DFT (r2SCAN) run on schafarzikite-type NiSb2O4 finished: net magnetic moment = 0.0 μB per atom
r2SCAN+rVV10 run on tetragonal GdBa2NaTe4 in I-42d (remark: the magnetic order is undecided) finished: net magnetic moment = 0.9 μB per atom